{"formula": "a stack of monoclinic HfO2(010) between W(110) electrodes with 5.6 more O per nm²", "xc": "DFT-PBEsol", "remark": "one small model of the interface", "number of Bader electrons gained by the electrode per interface area [per nm²]": -6.94}